DFT results

## amorphous Al2O3 surface bearing 7.2 OH groups per nm², reaction O-H* + Si(nBu)(OH)3 → O-Si(nBu)(OH)2* + H2O (Si(nBu)(OH)3 = butyltrihydroxysilane), 1.11 nm² cell
optB88-vdW//r2SCAN+rVV10 results
remark: not checked against measurements; one patch of a glass that a learned potential made; the slab has a lower form
energy change of reaction from isolated reactants to adsorbed products: -1.53 eV
overall reaction energy, separated reactants to separated products: -0.80 eV
desorption energy of the gaseous by-product: 0.72 eV

## otherwise H-covered Ge(111), reaction Br* + H* → HBr(g) (recombinative desorption) at two neighbouring top atoms (Ge-Br and Ge-H), 1.25 nm² cell
RPBE//r2SCAN+rVV10 results
remark: not checked against measurements
ΔE_rxn (separated products): 1.80 eV

## otherwise hydrogen-covered silicon (001)-(2×1) surface, reaction SiH2CH3* + H* → SiH2* + CH4(g) (elimination from an adsorbed fragment; the group's CH3 leaves with the other site's H) at neighbouring atoms of two dimers in one row (Ge-SiH2CH3 and Ge-H), 2.36 nm² cell
RPBE//r2SCAN+rVV10 results
remark: not checked against measurements
E_rxn to the isolated products, best site sampled: 0.48 eV

## reaction Co(tmeda)(CH3)Cl* → Co(tmeda)Cl* + CH3* on Al/Co-terminated CoAl(110), tmeda: tetramethylethylenediamine
RPBE//rev-vdW-DF2 results
remark: this method puts whole depositions too far uphill
reaction energy for separately adsorbed reactants and products: -1.09 eV